With harmonic transition-state theory on RPBE//rev-vdW-DF2, we obtain for the decomposition of NH3* to NH2* + H* on the (10-15) surface of ruthenium precovered with ethylbenzene at 1.8 molecules per square nanometer (1.69 nm² cell, PhEt: ethylbenzene) (remark: any barrier to entering the layer is left out) a log10 γ (reaction probability per gas-phase collision with the surface, no blocking by the layer, 300 °C) of -6.9.